First-principles data

| formula | case | functional | remark | effective coordination number of W | largest displacement of W from its ideal site [Å] | largest displacement of O from its ideal site [Å] | largest displacement of N from its ideal site [Å] |
|---|---|---|---|---|---|---|---|
| anatase-phase TiO2 with 1 Ti replaced by W and 2 O replaced by N in a cell of 16 formula units | lowest in energy of the configurations tested, no applied stress, space group Pm | r2SCAN+rVV10 | not checked against measurements | 5.1 | 0.26 | 0.09 | 0.14 |